DFT results

CuTi$_4$N$_2$S (P$\bar{6}$m2) by DFT-r2SCAN → mean Bader charge (Cu) -1.10 e, mean Bader charge (Ti) 1.56 e, mean Bader charge (N) -1.90 e, mean Bader charge (S) -1.34 e
TlIn$_4$Cl$_5$ (thallium indium chloride) (I4/m) by r²SCAN+rVV10 → electron density of states mass 0.81 m_e, effective density of conduction states at 300 K 1.8e+19 per cm³, distance to the next conduction band 0.81 eV, hole mass 0.39 m_e, hole density of states mass 0.97 m_e, effective density of valence states at 300 K 2.4e+19 per cm³
La2Rh3CuAl4 (P-4m2) by DFT-r2SCAN → mean Bader charge (La) 1.54 e, mean Bader charge (Rh) -2.59 e, mean Bader charge (Cu) -1.12 e, mean Bader charge (Al) 1.45 e
ScPd$_2$ intermetallic (C2/m) by DFT-r2SCAN → states at the Fermi level 0.42 per eV per atom
Ca$_3$Al$_2$Sn$_4$ intermetallic (C2/m) by DFT-r2SCAN → elastic constant (C11) 55.2 GPa, elastic constant (C12) 44.4 GPa, elastic constant (C13) 22.4 GPa, elastic constant (C22) 91.6 GPa, elastic constant (C23) 22.1 GPa, elastic constant (C33) 84.1 GPa
PrPt intermetallic (Pnma) by DFT-r2SCAN → shear modulus 30.5 GPa, Young's modulus 82.9 GPa, Poisson ratio 0.36, density 11.3 g/cm³, hydrostatic bulk modulus 97.3 GPa, universal anisotropy index 0.31
NpBr$_2$Cl$_2$ (Cmmm) by r²SCAN+rVV10 → formation energy -1.9 eV per atom
Rb$_2$LiAlAs$_2$ (rubidium lithium aluminum arsenide) (Ibam) by r²SCAN+rVV10 → mean Bader basin volume (Rb) 29.2 Å³, mean Bader basin volume (Li) 4.0 Å³, mean Bader basin volume (Al) 7.7 Å³, mean Bader basin volume (As) 43.9 Å³